DFT results

- gas-phase reaction Pt(MeCp)Me3 → PtMe3 + MeCp: ωB97M(2)//PBE0-D3(BJ) (remark: not checked against measurements; far from the other functionals) bond dissociation enthalpy at 298 K 342.1 kJ/mol
- Ir(111), with a quarter layer of O in fcc hollows (2×2), C atom (bonded to 3 H and Pt; 4.3 Å above the adsorbate-free surface's top heavy atom; one of 2 alike) of intact adsorbed Pt(MeCp)Me3, coverage 0.98 per nm²: PBEsol ΔSCF on r2SCAN+rVV10 geometries (remark: not checked against measurements; a charge-transfer final state, so the main line may lie higher) core-level C 1s binding-energy shift (relative to C bonded to 3 H and Pt in gaseous Pt(MeCp)Me3, after adding the adsorbate-free surface's work function) 0.40 eV
- non-crystalline In–Ga–Zn oxide with [In]:[Ga]:[Zn] = 1:3:2, Ga atom (bonded to 4 O at 1.84 to 1.90 Å), defect-free, quenched sample 1: HSE06 on r2SCAN geometries (remark: such values missed their lab check; a learned potential made the glass) quadrupole coupling C_Q of ⁷¹Ga 12.2 MHz
- Ru single atom on pristine 1T-phase PtSe2 monolayer, free-standing, where it lands, in a periodic sheet of 48 atoms: r2SCAN+rVV10 highest filled level relative to the vacuum (on the atom's side) -5.07 eV, lowest empty level relative to the vacuum (on the atom's side) -4.55 eV
- breakdown of CH3OH already adsorbed on molybdenum (110) into CH3* and OH*: RPBE//rev-vdW-DF2 (remark: a lower path, on which other bonds change too, may exist) activation barrier from the adsorbed reactant 1.25 eV, energy of the transition state relative to the gas-phase reactant 0.98 eV
- Al(CH2CHCH2)Cl* → Al(CH2CHCH2)* + Cl* on Al/Rh-terminated RhAl(110): RPBE//rev-vdW-DF2 activation barrier from the adsorbed reactant 0.48 eV
- bare Rh(111), reaction aniline → NHPh* + H* (by N-H scission), 0.99 nm² cell: rev-vdW-DF2//r2SCAN+rVV10 (remark: r2SCAN+rVV10 missed its lab check on barriers; its electronic state is in doubt; r2SCAN+rVV10's magnetism here may be an artefact) activation barrier (from the adsorbed state) 1.07 eV, transition-state energy (relative to the separated reactants) -1.77 eV
- 2H-MoSe2 (space group P63/mmc) with As replacing 1% of the Se atoms (3.2×10²⁰ cm⁻³), bulk layered crystal, periodic array of neutral dopants, at the undoped r2SCAN+rVV10 lattice, no spin-orbit coupling: LAK on r2SCAN+rVV10 geometries (remark: the same calculation in HSE06 missed its lab check) calculated change in the band gap on doping (between the host-like band edges) -0.030 eV